LaFeGa (space group C2/m) by r2SCAN -> electron occupation of the 5d subshell per lanthanum atom 2.2, EF-referenced center of mass of the occupied La 5d partial DOS -2.09 eV, electron occupation of the 4f subshell per lanthanum atom 0.2, EF-referenced center of mass of the occupied La 4f partial DOS -1.38 eV, electron occupation of the 3d subshell per iron atom 6.8, EF-referenced center of mass of the occupied Fe 3d partial DOS -2.29 eV
K2LiTiAs2 (space group Ibam, no. 72) by r2SCAN+rVV10 -> electron occupation of the 4p subshell per arsenic atom 4.5, centroid of the occupied As 4p PDOS (E_VBM = 0) -2.11 eV
C4H2KN5O6 (space group P21/c, no. 14) by r2SCAN+rVV10 -> electron occupation of the 3p subshell per potassium atom 6.0, centroid of the occupied K 3p PDOS (E_VBM = 0) -11.66 eV, electron occupation of the 2p subshell per carbon atom 2.5, centroid of the occupied C 2p PDOS (E_VBM = 0) -5.20 eV, electron occupation of the 2p subshell per oxygen atom 4.4, centroid of the occupied O 2p PDOS (E_VBM = 0) -3.55 eV
La6GeSe3S2 (space group C2/m, no. 12) by r2SCAN+rVV10 -> electron occupation of the 5d subshell per lanthanum atom 2.0, electron occupation of the 4f subshell per lanthanum atom 0.2, EF-referenced center of mass of the occupied La 4f partial DOS -2.27 eV, electron occupation of the 4s subshell per germanium atom 1.3, EF-referenced center of mass of the occupied Ge 4s partial DOS -7.76 eV, electron occupation of the 4p subshell per germanium atom 3.0
CaPdZnGa (space group R3m, no. 160) by r2SCAN -> electron occupation of the 4p subshell per gallium atom 3.0, EF-referenced center of mass of the occupied Ga 4p partial DOS -2.52 eV
Ba2Bi3 (space group Immm, no. 71) by r2SCAN+rVV10 -> electron occupation of the 5p subshell per barium atom 6.0, EF-referenced center of mass of the occupied Ba 5p partial DOS -13.89 eV, electron occupation of the 6s subshell per bismuth atom 1.9, EF-referenced center of mass of the occupied Bi 6s partial DOS -10.47 eV, electron occupation of the 6p subshell per bismuth atom 4.0, EF-referenced center of mass of the occupied Bi 6p partial DOS -1.98 eV
TiNb3Al2C2 (space group P3m1, no. 156) by r2SCAN -> electron occupation of the 2p subshell per carbon atom 3.2, EF-referenced center of mass of the occupied C 2p partial DOS -4.35 eV
BaIr2F12 (space group P-1, no. 2) by r2SCAN+rVV10 -> electron occupation of the 5p subshell per barium atom 6.0, centroid of the occupied Ba 5p PDOS (E_VBM = 0) -11.00 eV, electron occupation of the 5d subshell per iridium atom 6.0, centroid of the occupied Ir 5d PDOS (E_VBM = 0) -4.77 eV, electron occupation of the 2p subshell per fluorine atom 5.5, centroid of the occupied F 2p PDOS (E_VBM = 0) -4.35 eV
Ba8AgAs5 (space group I-4, no. 82) by r2SCAN+rVV10 -> electron occupation of the 5p subshell per barium atom 6.0, centroid of the occupied Ba 5p PDOS (E_VBM = 0) -13.07 eV, electron occupation of the 4d subshell per silver atom 9.9, centroid of the occupied Ag 4d PDOS (E_VBM = 0) -4.42 eV, electron occupation of the 4s subshell per arsenic atom 1.8, centroid of the occupied As 4s PDOS (E_VBM = 0) -8.68 eV
ScNiAs2 (space group I4/mmm, no. 139) by r2SCAN -> electron occupation of the 3d subshell per scandium atom 1.9, EF-referenced center of mass of the occupied Sc 3d partial DOS -2.63 eV, electron occupation of the 3d subshell per nickel atom 8.8, EF-referenced center of mass of the occupied Ni 3d partial DOS -2.46 eV, electron occupation of the 4s subshell per arsenic atom 1.7, EF-referenced center of mass of the occupied As 4s partial DOS -11.51 eV
V6WAl (space group Pm-3) by r2SCAN -> electron occupation of the 3d subshell per vanadium atom 4.0, EF-referenced center of mass of the occupied V 3d partial DOS -1.44 eV, electron occupation of the 5d subshell per tungsten atom 5.1, EF-referenced center of mass of the occupied W 5d partial DOS -2.30 eV, electron occupation of the 3p subshell per aluminum atom 2.6, EF-referenced center of mass of the occupied Al 3p partial DOS -2.63 eV
NpSbBr6 (space group C2) by r2SCAN+rVV10 -> electron occupation of the 4p subshell per bromine atom 5.3, centroid of the occupied Br 4p PDOS (E_VBM = 0) -3.10 eV
CaPd6Cu6 (space group Immm, no. 71) by r2SCAN -> electron occupation of the 4d subshell per palladium atom 9.5, EF-referenced center of mass of the occupied Pd 4d partial DOS -2.56 eV, electron occupation of the 3d subshell per copper atom 9.8, EF-referenced center of mass of the occupied Cu 3d partial DOS -2.58 eV
Y11Ir4Zn9 (space group Cmmm, no. 65) by r2SCAN -> electron occupation of the 4d subshell per yttrium atom 2.4, EF-referenced center of mass of the occupied Y 4d partial DOS -2.06 eV, electron occupation of the 5d subshell per iridium atom 8.2, EF-referenced center of mass of the occupied Ir 5d partial DOS -2.59 eV, electron occupation of the 3d subshell per zinc atom 9.9, EF-referenced center of mass of the occupied Zn 3d partial DOS -7.17 eV
Sr3N (space group P63/mcm, no. 193) by r2SCAN+rVV10 -> electron occupation of the 2p subshell per nitrogen atom 4.9, EF-referenced center of mass of the occupied N 2p partial DOS -2.19 eV
LaTa2O5N (space group Pc, no. 7) by r2SCAN -> electron occupation of the 5d subshell per lanthanum atom 1.1, centroid of the occupied La 5d PDOS (E_VBM = 0) -3.51 eV, electron occupation of the 4f subshell per lanthanum atom 0.2, centroid of the occupied La 4f PDOS (E_VBM = 0) -2.43 eV, electron occupation of the 5d subshell per tantalum atom 2.4, centroid of the occupied Ta 5d PDOS (E_VBM = 0) -4.11 eV
Sr2Cu3Ga (space group Fmmm, no. 69) by r2SCAN -> electron occupation of the 3d subshell per copper atom 9.8, EF-referenced center of mass of the occupied Cu 3d partial DOS -2.94 eV, electron occupation of the 4s subshell per gallium atom 1.6, EF-referenced center of mass of the occupied Ga 4s partial DOS -6.14 eV, electron occupation of the 4p subshell per gallium atom 3.0, EF-referenced center of mass of the occupied Ga 4p partial DOS -1.81 eV
La2Cu4AuSi3 (space group P-4m2, no. 115) by r2SCAN -> electron occupation of the 5d subshell per lanthanum atom 2.3, EF-referenced center of mass of the occupied La 5d partial DOS -2.77 eV, electron occupation of the 4f subshell per lanthanum atom 0.2, EF-referenced center of mass of the occupied La 4f partial DOS -2.05 eV, electron occupation of the 3d subshell per copper atom 9.7, EF-referenced center of mass of the occupied Cu 3d partial DOS -3.42 eV
C3H4N6O (space group P21/c, no. 14) by r2SCAN+rVV10 -> electron occupation of the 2p subshell per carbon atom 2.6, centroid of the occupied C 2p PDOS (E_VBM = 0) -5.69 eV, electron occupation of the 1s subshell per hydrogen atom 0.7, centroid of the occupied H 1s PDOS (E_VBM = 0) -5.51 eV, electron occupation of the 2p subshell per oxygen atom 4.4, centroid of the occupied O 2p PDOS (E_VBM = 0) -3.55 eV
TlMnAs3S6 (space group P31c, no. 159) by r2SCAN -> electron occupation of the 6s subshell per thallium atom 2.0, centroid of the occupied Tl 6s PDOS (E_VBM = 0) -4.47 eV, electron occupation of the 6p subshell per thallium atom 0.9, electron occupation of the 3d subshell per manganese atom 5.3, centroid of the occupied Mn 3d PDOS (E_VBM = 0) -2.57 eV, electron occupation of the 4s subshell per arsenic atom 1.8
TlSrTaS4 (space group P21/m, no. 11) by r2SCAN+rVV10 -> electron occupation of the 6s subshell per thallium atom 2.0, centroid of the occupied Tl 6s PDOS (E_VBM = 0) -3.50 eV, electron occupation of the 6p subshell per thallium atom 0.8, electron occupation of the 5d subshell per tantalum atom 3.7, electron occupation of the 3p subshell per sulfur atom 4.7, centroid of the occupied S 3p PDOS (E_VBM = 0) -1.62 eV
LaNi4Ga8 (space group I4/mmm, no. 139) by r2SCAN -> electron occupation of the 4s subshell per gallium atom 1.0, EF-referenced center of mass of the occupied Ga 4s partial DOS -6.99 eV, electron occupation of the 4p subshell per gallium atom 2.2, EF-referenced center of mass of the occupied Ga 4p partial DOS -4.26 eV
LiPuO2(AsO4) (space group P-1) by r2SCAN -> electron occupation of the 6d subshell per plutonium atom 1.5, centroid of the occupied Pu 6d PDOS (E_VBM = 0) -3.73 eV, electron occupation of the 5f subshell per plutonium atom 4.8, centroid of the occupied Pu 5f PDOS (E_VBM = 0) -1.66 eV, electron occupation of the 4s subshell per arsenic atom 0.5, centroid of the occupied As 4s PDOS (E_VBM = 0) -8.35 eV
C11H7ClFN3O (space group Cc) by r2SCAN+rVV10 -> electron occupation of the 2p subshell per nitrogen atom 3.5, centroid of the occupied N 2p PDOS (E_VBM = 0) -4.80 eV, electron occupation of the 3p subshell per chlorine atom 5.0, centroid of the occupied Cl 3p PDOS (E_VBM = 0) -3.57 eV, electron occupation of the 2p subshell per fluorine atom 5.3, centroid of the occupied F 2p PDOS (E_VBM = 0) -5.98 eV
Hf2ZrZn (space group P2/m, no. 10) by r2SCAN -> electron occupation of the 5d subshell per hafnium atom 3.1, EF-referenced center of mass of the occupied Hf 5d partial DOS -1.80 eV, electron occupation of the 4d subshell per zirconium atom 3.4, EF-referenced center of mass of the occupied Zr 4d partial DOS -1.63 eV, electron occupation of the 3d subshell per zinc atom 9.9, EF-referenced center of mass of the occupied Zn 3d partial DOS -7.33 eV
Sc6C2NS3 (space group C2/m, no. 12) by r2SCAN -> electron occupation of the 3d subshell per scandium atom 1.6, EF-referenced center of mass of the occupied Sc 3d partial DOS -3.37 eV, electron occupation of the 2p subshell per carbon atom 3.5, EF-referenced center of mass of the occupied C 2p partial DOS -2.40 eV, electron occupation of the 2p subshell per nitrogen atom 4.3, EF-referenced center of mass of the occupied N 2p partial DOS -3.79 eV
Ca3Pd8Bi (space group R3m, no. 160) by r2SCAN -> electron occupation of the 4d subshell per palladium atom 9.5, EF-referenced center of mass of the occupied Pd 4d partial DOS -2.74 eV, electron occupation of the 6s subshell per bismuth atom 1.9, EF-referenced center of mass of the occupied Bi 6s partial DOS -11.10 eV, electron occupation of the 6p subshell per bismuth atom 3.4, EF-referenced center of mass of the occupied Bi 6p partial DOS -3.50 eV
In2TiO5 (space group Pnma, no. 62) by r2SCAN -> electron occupation of the 2p subshell per oxygen atom 4.9, centroid of the occupied O 2p PDOS (E_VBM = 0) -1.97 eV
Pd8Ge2Se (space group C2/m, no. 12) by r2SCAN -> electron occupation of the 4p subshell per selenium atom 4.3, EF-referenced center of mass of the occupied Se 4p partial DOS -5.26 eV
Bi3O4At (space group P4/mmm, no. 123) by r2SCAN -> electron occupation of the 6s subshell per bismuth atom 1.8, centroid of the occupied Bi 6s PDOS (E_VBM = 0) -9.11 eV, electron occupation of the 6p subshell per bismuth atom 1.4, centroid of the occupied Bi 6p PDOS (E_VBM = 0) -4.14 eV, electron occupation of the 2p subshell per oxygen atom 5.0, centroid of the occupied O 2p PDOS (E_VBM = 0) -3.19 eV
Sr2NiSi (space group Amm2, no. 38) by r2SCAN -> electron occupation of the 3d subshell per nickel atom 9.0, EF-referenced center of mass of the occupied Ni 3d partial DOS -1.63 eV, electron occupation of the 3p subshell per silicon atom 3.9, EF-referenced center of mass of the occupied Si 3p partial DOS -2.19 eV
Rb7O2I3 (space group Cmmm, no. 65) by r2SCAN+rVV10 -> electron occupation of the 4p subshell per rubidium atom 6.0, centroid of the occupied Rb 4p PDOS (E_VBM = 0) -11.88 eV, electron occupation of the 2p subshell per oxygen atom 5.4, centroid of the occupied O 2p PDOS (E_VBM = 0) -0.60 eV, electron occupation of the 5p subshell per iodine atom 5.7, centroid of the occupied I 5p PDOS (E_VBM = 0) -3.81 eV